Computed values

* AuFe2Sc3 [P4/mmm]: DFT-PBEsol density 7.754 g/cm³, mean NN distance 2.684 angstrom, lattice parameter a 3.149 angstrom, unit cell dimension c 9.579 angstrom, d_avg (Sc site to first-shell neighbours) 2.851 angstrom
* Ru2P2SeS [P21]: DFT-HSE06 density 6.772 g/cm³, mean NN distance 2.292 angstrom
* VSnNbS6 [Cm]: rev-vdW-DF2 density 4.116 g/cm³, mean NN distance 2.426 angstrom, lattice parameter a 17.79 angstrom, unit cell dimension b 3.379 angstrom, unit cell dimension c 6.541 angstrom, conventional-cell β 111.0 degrees
* MoRu5 [Cmmm]: DFT-r2SCAN density 11.99 g/cm³, mean NN distance 2.672 angstrom, lattice parameter a 3.805 angstrom, unit cell dimension b 11.51 angstrom, unit cell dimension c 3.804 angstrom, average Ru-site bond length (12 nearest neighbors) 2.695 angstrom
* Al4NP2Sb [P3m1]: DFT-r2SCAN density 3.225 g/cm³, mean NN distance 2.232 angstrom, lattice parameter a 3.796 angstrom, unit cell dimension c 12.61 angstrom, d_avg (Al site to first-shell neighbours) 2.324 angstrom
* Cd3MgS2Se2 [R-3m]: DFT-r2SCAN density 5.774 g/cm³, mean NN distance 2.742 angstrom, lattice parameter a 3.896 angstrom, unit cell dimension c 38.31 angstrom, average Cd-site bond length (6 nearest neighbors) 2.790 angstrom
* In2Cr5Ti [P-4m2]: DFT-r2SCAN (remark: doubtful) density 7.801 g/cm³, mean NN distance 2.316 angstrom
* MgCa3C4N8 [R-3m]: DFT-r2SCAN density 2.343 g/cm³, mean NN distance 1.511 angstrom, lattice parameter a 7.166 angstrom, unit cell dimension c 14.57 angstrom, average Ca-site bond length (6 nearest neighbors) 2.439 angstrom
* TiW5Al2 [P-4m2]: DFT-r2SCAN density 13.76 g/cm³, mean NN distance 2.553 angstrom, lattice parameter a 5.003 angstrom, unit cell dimension c 4.924 angstrom, average W-site bond length (14 nearest neighbors) 2.891 angstrom
* PtAuSe2 [P2/m]: DFT-r2SCAN density 10.18 g/cm³, mean NN distance 2.448 angstrom, lattice parameter a 7.000 angstrom, unit cell dimension b 3.728 angstrom, unit cell dimension c 7.660 angstrom, conventional-cell β 116.2 degrees
* Mo2Ca3O7 [I4/mmm]: DFT-r2SCAN density 4.659 g/cm³, mean NN distance 2.072 angstrom, lattice parameter a 3.924 angstrom, unit cell dimension c 19.63 angstrom, average Mo-site bond length (6 nearest neighbors) 1.968 angstrom
* CoWTaTi [F-43m]: DFT-r2SCAN density 13.10 g/cm³, mean NN distance 2.688 angstrom, lattice parameter a 6.207 angstrom, average W-site bond length (8 nearest neighbors) 2.688 angstrom
* PtIr3Ba2 [C2/m]: DFT-r2SCAN density 14.08 g/cm³, mean NN distance 2.916 angstrom, lattice parameter a 9.670 angstrom, unit cell dimension b 5.634 angstrom, unit cell dimension c 9.701 angstrom, conventional-cell β 111.0 degrees
* PrAg3Sb2 [P-3m1]: DFT-PBEsol density 8.860 g/cm³, mean NN distance 2.860 angstrom, lattice parameter a 4.606 angstrom, unit cell dimension c 7.222 angstrom, average Pr-site bond length (6 nearest neighbors) 3.154 angstrom
* Al3Cu3Ru [R3m]: DFT-r2SCAN density 6.614 g/cm³, mean NN distance 2.562 angstrom, lattice parameter a 2.762 angstrom, unit cell dimension c 42.48 angstrom, average Ru-site bond length (12 nearest neighbors) 2.664 angstrom
* AlIn5P5Sb [Pmm2]: DFT-r2SCAN density 4.650 g/cm³, mean NN distance 2.545 angstrom, lattice parameter a 4.197 angstrom, unit cell dimension b 4.197 angstrom, unit cell dimension c 17.79 angstrom, average Al-site bond length (4 nearest neighbors) 2.427 angstrom
* Zn2Hg2SSe3 [R3m]: DFT-r2SCAN density 6.602 g/cm³, mean NN distance 2.502 angstrom, lattice parameter a 4.115 angstrom, unit cell dimension c 41.21 angstrom, average Hg-site bond length (4 nearest neighbors) 2.623 angstrom
* ordered Sr0.5Ca0.5Se2 [P4/mmm]: DFT-PBEsol density 4.462 g/cm³, mean NN distance 2.764 angstrom
* Al2SnC [R-3m]: DFT-r2SCAN density 4.748 g/cm³, mean NN distance 2.239 angstrom, lattice parameter a 3.191 angstrom, unit cell dimension c 21.98 angstrom, average Sn-site bond length (2 nearest neighbors) 2.653 angstrom
* AlIn3P2Sb2 [Pm]: DFT-r2SCAN density 4.879 g/cm³, mean NN distance 2.544 angstrom, lattice parameter a 7.492 angstrom, unit cell dimension b 8.656 angstrom, unit cell dimension c 7.527 angstrom, conventional-cell β 109.3 degrees
* NaScSn2O6 [R3]: DFT-PBEsol density 5.501 g/cm³, mean NN distance 2.073 angstrom, lattice parameter a 5.438 angstrom, unit cell dimension c 14.20 angstrom, average Sn-site bond length (6 nearest neighbors) 2.087 angstrom
* ZnIr3Nb2 [P4/mmm]: DFT-PBEsol density 15.36 g/cm³, mean NN distance 2.690 angstrom, lattice parameter a 2.887 angstrom, unit cell dimension c 10.74 angstrom, average Nb-site bond length (12 nearest neighbors) 2.801 angstrom
* WO2 [Fm-3m]: DFT-PBEsol density 12.22 g/cm³, mean NN distance 2.119 angstrom, lattice parameter a 4.895 angstrom, shortest W–X distance (X any atom) 2.119 angstrom; vs experiment: WO2 (monoclinic, P21/c): density = 10.82 g/cm³ (X-ray density)
* Y3Sc3AsSe5 [Cm]: DFT-r2SCAN density 5.394 g/cm³, mean NN distance 2.727 angstrom, lattice parameter a 6.887 angstrom, unit cell dimension b 11.97 angstrom, unit cell dimension c 6.893 angstrom, conventional-cell β 109.3 degrees